SiH₂F* dissociation to SiHF* + H* at the (0001) surface of ruthenium was studied in RPBE//rev-vdW-DF2 (remark: not checked against measurements; a bond is so stretched that an adsorbate may be little more than its pieces), where its surface reaction energy ΔE, each adsorbate in its own cell equals -0.16 eV.

the MoO₂(CH₃)Br* fragmentation step giving MoO₂Br* + CH₃* on an Mo(321) slab was studied in RPBE//rev-vdW-DF2 (remark: this method puts whole depositions too far uphill), where its surface reaction energy ΔE, each adsorbate in its own cell equals -0.85 eV.